Simulation summary

Compound; Space group; System; Functional; Density of states within about 0.2 eV of the Fermi energy [states/eV per atom]
RuCo2Si6; P-3m1, no. 164; at 5 GPa; r²SCAN; 0.323